Simulation summary

DFT (r2SCAN) run on Ti2MoN4 [Pnma] finished: volume = 10.5 Å³ per atom